- NiMoO4 (Cmcm): r2SCAN+U mean on site force constant (Ni) 176 N/m, mean on site force constant (Mo) 940 N/m, mean on site force constant (O) 266 N/m
- KNdS<sub>2</sub> (R-3m, No. 166): r2SCAN+rVV10 mean on site force constant (K) 39 N/m, mean on site force constant (Nd) 131 N/m, mean on site force constant (S) 89 N/m
- Pr<sub>4</sub>S<sub>12</sub>Si<sub>3</sub> (R3c, No. 161): DFT (r2SCAN) mean on site force constant (Pr) 114 N/m, mean on site force constant (Si) 304 N/m, mean on site force constant (S) 143 N/m
- Ba<sub>2</sub>Mo<sub>3</sub>O<sub>10</sub> (C2/m, No. 12): r2SCAN+U mean on site force constant (Ba) 79 N/m, mean on site force constant (Mo) 548 N/m, mean on site force constant (O) 215 N/m
- Ga<sub>2</sub>Se<sub>2</sub>Te (I4<sub>1</sub>md, No. 109): r2SCAN+rVV10 mean on site force constant (Ga) 151 N/m, mean on site force constant (Te) 96 N/m, mean on site force constant (Se) 139 N/m
- CoGeO<sub>6</sub>Y<sub>2</sub> (P2<sub>1</sub>/c, No. 14): r2SCAN+U mean on site force constant (Y) 226 N/m, mean on site force constant (Co) 186 N/m, mean on site force constant (Ge) 417 N/m, mean on site force constant (O) 199 N/m
- Nb<sub>2</sub>O<sub>10</sub>TiU (Fddd, No. 70): DFT (r2SCAN) mean on site force constant (U) 681 N/m, mean on site force constant (Ti) 302 N/m, mean on site force constant (Nb) 580 N/m, mean on site force constant (O) 230 N/m
- indium orthoniobate (P2/c, No. 13): DFT (r2SCAN) mean on site force constant (In) 248 N/m, mean on site force constant (Nb) 492 N/m, mean on site force constant (O) 218 N/m
- Bi<sub>3</sub>O<sub>2</sub>Sr<sub>7</sub> (I4/mmm, No. 139): r2SCAN+rVV10 mean on site force constant (Sr) 69 N/m, mean on site force constant (Bi) 62 N/m, mean on site force constant (O) 80 N/m
- RbSr(CO3)F (P-6m2): DFT (r2SCAN) mean on site force constant (Rb) 38 N/m, mean on site force constant (Sr) 126 N/m, mean on site force constant (C) 894 N/m, mean on site force constant (O) 374 N/m, mean on site force constant (F) 56 N/m
- LiNaNb<sub>2</sub>Se<sub>4</sub> (P-3m1, No. 164): DFT (r2SCAN) mean on site force constant (Na) 42 N/m, mean on site force constant (Li) 28 N/m, mean on site force constant (Nb) 264 N/m, mean on site force constant (Se) 158 N/m
- La3Cu4P4O2 (I4/mmm): DFT (r2SCAN) mean on site force constant (La) 162 N/m, mean on site force constant (Cu) 63 N/m, mean on site force constant (P) 129 N/m, mean on site force constant (O) 140 N/m
- MgTiRhGa (F-43m): DFT (r2SCAN) mean on site force constant (Mg) 129 N/m, mean on site force constant (Ti) 175 N/m, mean on site force constant (Rh) 131 N/m, mean on site force constant (Ga) 126 N/m
- O<sub>11</sub>Sr<sub>4</sub>Zr<sub>4</sub> (P1, No. 1): DFT (r2SCAN) mean on site force constant (Sr) 97 N/m, mean on site force constant (Zr) 325 N/m, mean on site force constant (O) 157 N/m
- Pt2Al (Pnma): DFT (r2SCAN) mean on site force constant (Pt) 160 N/m, mean on site force constant (Al) 130 N/m
- Ba<sub>2</sub>Fe<sub>2</sub>LiN<sub>3</sub> (C2/c, No. 15): DFT (r2SCAN) mean on site force constant (Li) 68 N/m, mean on site force constant (Ba) 86 N/m, mean on site force constant (Fe) 245 N/m, mean on site force constant (N) 166 N/m
- Mo<sub>2</sub>O<sub>7</sub>Sm<sub>2</sub> (I4<sub>1</sub>/a, No. 88): r2SCAN+U mean on site force constant (Sm) 194 N/m, mean on site force constant (Mo) 402 N/m, mean on site force constant (O) 189 N/m
- Ag<sub>3</sub>LiO<sub>2</sub> (Ibam, No. 72): DFT (r2SCAN) mean on site force constant (Li) 56 N/m, mean on site force constant (Ag) 127 N/m, mean on site force constant (O) 144 N/m
- BaO<sub>8</sub>PdV<sub>2</sub> (P-3, No. 147): DFT (r2SCAN) mean on site force constant (Ba) 64 N/m, mean on site force constant (Pd) 608 N/m, mean on site force constant (V) 751 N/m, mean on site force constant (O) 251 N/m
- NASICON-type MnO<sub>24</sub>P<sub>6</sub>Ti<sub>4</sub>: r2SCAN+U mean on site force constant (Mn) 98 N/m, mean on site force constant (Ti) 404 N/m, mean on site force constant (P) 985 N/m, mean on site force constant (O) 353 N/m
- HNa<sub>2</sub>O<sub>5</sub>PZn (P2<sub>1</sub>/c, No. 14): DFT (r2SCAN) mean on site force constant (Na) 55 N/m, mean on site force constant (Zn) 200 N/m, mean on site force constant (H) 255 N/m, mean on site force constant (P) 1008 N/m, mean on site force constant (O) 337 N/m
- anhydrous cadmium sulfate (Cmcm, No. 63): DFT (r2SCAN) mean on site force constant (Cd) 131 N/m, mean on site force constant (S) 1213 N/m, mean on site force constant (O) 358 N/m
- full-Heusler AlFe<sub>2</sub>Ta (Fm-3m, No. 225): DFT (r2SCAN) mean on site force constant (Fe) 238 N/m, mean on site force constant (Ta) 307 N/m, mean on site force constant (Al) 188 N/m
- nickel orthotitanate (Fd-3m, No. 227): r2SCAN+U mean on site force constant (Ni) 205 N/m, mean on site force constant (Ti) 493 N/m, mean on site force constant (O) 209 N/m